the (001) Zr$_{2}$TiRh$_{3}$ surface in Immm (21.9 Å thick film) was studied in PBEsol, where its work function equals 3.89 eV.
Within BLYP, the (100) LaCuCoP$_{2}$ surface in I$\bar{4}$m2 (5.9 Å thick film) is found to have a work function of 3.31 eV.